Calculations on the gas-phase reaction Sc(vinyl)3 → Sc(vinyl)2 + vinyl with a collision-limit estimate on r2SCAN-D4//PBE0-D3(BJ) (remark: not checked against measurements) yield a log10 of an upper bound on the high-pressure rate constant in s⁻¹ (200 °C) of -17.6, a log10 of an upper bound on the high-pressure rate constant in s⁻¹ (300 °C) of -11.2 and a log10 of an upper bound on the high-pressure rate constant in s⁻¹ (400 °C) of -6.8.

With a collision-limit estimate on ωB97M-V//PBE0-D3(BJ), we obtain for the gas-phase reaction GeCl3(NEt2) → GeCl3 + NEt2 (remark: not checked against measurements) a log10 of an upper bound on the high-pressure rate constant in s⁻¹ (200 °C) of -12.6, a log10 of an upper bound on the high-pressure rate constant in s⁻¹ (300 °C) of -6.9 and a log10 of an upper bound on the high-pressure rate constant in s⁻¹ (400 °C) of -3.0.